First-principles data

Crystal & Symmetry & Functional & Bulk modulus [GPa] \\
\hline
Al15Ge16WO48 & P312 & DFT-r2SCAN & 143 \\
MgIn2GeN4 & I-42m & DFT-r2SCAN & 149 \\
MoBi$_{7}$Sb$_{24}$S$_{48}$ & Cm & r2SCAN+rVV10 & 33 \\
Zr$_{4}$SiC$_{3}$ & P6$_{3}$/mmc & DFT (LDA) & 198 \\
Zn$_{2}$AuMg & I4/mmm & DFT-PBEsol & 97 \\
Mn10Sn3Si3 & P-62m & DFT-r2SCAN & 102 \\
TaAuS$_{2}$ & P$\bar{6}$m2 & DFT-r2SCAN & 122 \\
Hf36CuSn18P17 & P-3m1 & DFT-r2SCAN & 120 \\